According to PBEsol on HSE06 geometries, As on Si's site next to interstitial H in α-quartz SiO2 (P3221) (charge +1, spin 1/2, about C1 symmetry, nucleus: O with 2 Si at 1.60 to 1.61 Å, 4.13 Å from the atom with the most spin) (remark: this charge is never the stable one) has an isotropic ¹⁷O hyperfine coupling a of -4.97 MHz, an axial ¹⁷O hyperfine coupling b (A∥ = a + 2b) of -3.27 MHz, a quadrupole coupling eQVzz/h of ¹⁷O of -4.83 MHz and a net spin on the atom (in its Voronoi cell) of 0.019 electrons.
At the r²SCAN on HSE06 geometries level, the fluorine–vacancy complex (F_O–V_O) in ordered Hf0.5Zr0.5O2 (Pc, monoclinic) (polar orthorhombic phase, Hf and Zr in alternate (001) planes, charge 0, spin 1/2, on the O site with 2 Hf and 1 Zr at a mean 2.11 Å and the O site with 2 Hf and 2 Zr at a mean 2.19 Å, about C1 symmetry, nucleus: O with 2 Hf at 2.03 to 2.17 Å and 1 Zr at 2.09 Å, 3.58 Å from the atom with the most spin) (remark: in a test radical the isotropic part was over 25% off the all-electron value) shows an isotropic ¹⁷O hyperfine coupling a of -19.0 MHz and an axial ¹⁷O hyperfine coupling b (A∥ = a + 2b) of -3.71 MHz.
At the HSE06 hybrid DFT level, a gallium vacancy (V_Ga) in beta-gallium oxide (charge -1, spin 1, on the Ga site with 4 O at a mean 1.84 Å, about C2h symmetry, nucleus: O with 2 Ga at 1.97 to 1.98 Å, with the most spin, mean of 2 alike) shows an isotropic ¹⁷O hyperfine coupling a of -23.7 MHz, an axial ¹⁷O hyperfine coupling b (A∥ = a + 2b) of -67.7 MHz, a quadrupole coupling eQVzz/h of ¹⁷O of -14.7 MHz, a field-gradient asymmetry η of 0.31, a net spin on the atom (in its Voronoi cell) of 0.932 electrons and a net s spin on the atom (in its PAW sphere) of 0.013 electrons.
According to r²SCAN on HSE06 geometries, germanium incorporated on the zirconium sublattice (Ge_Zr) in monoclinic zirconia (P21/c, monoclinic) (charge -1, spin 1/2, about C1 symmetry, nucleus: O with 3 Zr at 2.10 to 2.17 Å, 2.57 Å from the atom with the most spin) (remark: this charge is never the stable one; in a test radical the isotropic part was over 25% off the all-electron value) has an isotropic ¹⁷O hyperfine coupling a of -60.0 MHz and an axial ¹⁷O hyperfine coupling b (A∥ = a + 2b) of -9.66 MHz.
At the HSE06 hybrid DFT level, a vacancy of Hf next to a vacancy of O in HfSiO4 (I41/amd) (charge -3, spin 1/2, about Cs symmetry, nucleus: O with 1 Si at 1.63 Å and 2 Hf at 2.12 to 2.29 Å, 3.31 Å from the atom with the most spin, mean of 2 alike) shows an isotropic ¹⁷O hyperfine coupling a of -2.80 MHz, an axial ¹⁷O hyperfine coupling b (A∥ = a + 2b) of -1.27 MHz, a net spin on the atom (in its Voronoi cell) of 0.015 electrons and a net p spin on the atom (in its PAW sphere) of 0.005 electrons.
According to r²SCAN on HSE06 geometries, an indium vacancy (V_In) in cubic indium oxide (charge 0, spin 1/2, on the In site with 6 O at a mean 2.19 Å, about C2 symmetry, nucleus: O with 1 O at 1.31 Å and 1 In at 2.47 Å, with the most spin, mean of 2 alike) (remark: in a test radical the isotropic part was over 25% off the all-electron value) has an isotropic ¹⁷O hyperfine coupling a of -70.5 MHz and an axial ¹⁷O hyperfine coupling b (A∥ = a + 2b) of -81.6 MHz.
At the r²SCAN on HSE06 geometries level, interstitial O next to interstitial O in monoclinic HfO2 (P21/c) (charge +1, spin 1/2, about C1 symmetry, nucleus: O with 1 O at 1.46 Å and 3 Hf at 2.17 to 2.29 Å, part of the defect, 4.71 Å from the atom with the most spin) (remark: in a test radical the isotropic part was over 25% off the all-electron value) shows an isotropic ¹⁷O hyperfine coupling a of 0.10 MHz and an axial ¹⁷O hyperfine coupling b (A∥ = a + 2b) of -0.10 MHz.
According to PBEsol on HSE06 geometries, the silicon–vacancy complex (Si_Al–V_Al) in corundum (alumina) (charge -1, spin 1/2, about C1 symmetry, nucleus: O with 3 Al at 1.77 to 1.84 Å, 2.7 Å from the atom with the most spin) has an isotropic ¹⁷O hyperfine coupling a of -3.36 MHz, an axial ¹⁷O hyperfine coupling b (A∥ = a + 2b) of -7.14 MHz, a quadrupole coupling eQVzz/h of ¹⁷O of 3.37 MHz and a net spin on the atom (in its Voronoi cell) of 0.056 electrons.